Computed values

* K$_2$NiO$_2$ in I4/mmm, no. 139, ε$_{biax}$ = -3.6% in the (001) plane: PW91 largest local magnetic moment (spin contribution) 1.267 μ_B, strain-induced change in total energy 10.19 meV per atom, average in-plane stress (σ$_{xx}$ + σ$_{yy}$)/2 (tensile > 0) -2.416 GPa
* cadmium diphosphide in I4$_1$22, no. 98: DFT (PBE) hole conductivity effective mass (directional harmonic mean) 0.544 m0